monoclinic HfO2 in P2_1/c, S_O–Cu_i complex, charge +2, spin 1/2, on the O site with 3 Hf at a mean 2.08 Å, about C1 symmetry, nucleus: Hf with 7 O at 2.04 to 2.20 Å, 3.0 Å from the atom with the most spin
functional: DD-PBE0 on HSE06 geometries
Voronoi spin population of the atom: -0.002 electrons

4H-SiC, Cl_C–P_Si complex, 4H polytype, charge -1, spin 1/2, on the hexagonal site of C and the quasi-cubic site of Si, about C1 symmetry, nucleus: Si with 4 C at 1.88 to 1.89 Å, 2.68 Å from the atom with the most spin
functional: HSE06
Voronoi spin population of the atom: 0.059 electrons
site-projected net spin of s character (PAW sphere): 0.003 electrons
site-projected net spin of p character (PAW sphere): 0.002 electrons
d contribution to the site's PAW-sphere spin magnetisation: 0.014 electrons